{"formula": "LaPtCuSn2", "sg": "P4/nmm", "xc": "DFT-r2SCAN", "calculated band gap in the presence of spin-orbit coupling [eV]": 0.00}